Zr₂Ti₂PdAu (space group I4̄m2) by hybrid DFT (HSE06) -> calculated E_gap 0.00 eV
HfZrCN (space group P3m1), (112̄0) surface plane, film thickness 4.8 Å by HSEsol -> calculated E_gap 0.00 eV
Zr2PtSi2Ge, (100) film, about 8 Å thick (on the ordered crystal's own axes), with Ta for the outermost Ge by hybrid DFT (HSE06) -> calculated E_gap 0.00 eV
Y₂Au₂Sn (space group P4₂/mnm), (100) surface plane, film thickness 11.7 Å by DFT (r2SCAN) -> calculated E_gap 0.00 eV